| Formula | Symmetry | Theory | Shear modulus [GPa] | Tensile modulus [GPa] |
|---|---|---|---|---|
| copper magnesium oxide (Cu₃Mg₁₆O₁₉) | R3̄ | r²SCAN+U | 107 | 265 |
| intermetallic Tc₅FeRh₂ | Amm2 | DFT-r2SCAN | 148 | 377 |